Formula	Case	Theory	Remark	Binding energy of the Ir 4f7/2 photoemission line (zero at the Fermi level, calibrated using one measured line) [eV]	ΔEB(Ir 4f7/2) relative to the substrate line [eV]
clean Ir(111) surface	surface Ir atom (bonded to 9 Ir, and to Cl and Nb of the adsorbate; 0.1 Å above the adsorbate-free surface's top heavy atom; one of 2 alike) beside intact adsorbed NbCl5, surface coverage 0.98 nm⁻²	PBEsol ΔSCF on r²SCAN+rVV10 geometries	its lab check passed, but had no case like this	60.57	-0.24